First-principles data

ordered In0.75Sc0.25N (space group P-43m); HSE06; calculated minimum vertical band gap: 1.880 eV
MgCaCl2Br2 (space group Cm); PBE+D3(BJ); calculated minimum vertical band gap: 4.479 eV
monoclinic strontium carbide, -2% axial strain in the [001] direction; LDA; calculated minimum vertical band gap: 2.164 eV
Lu4InNbO10 (space group Cc); HSE06; calculated minimum vertical band gap: 4.540 eV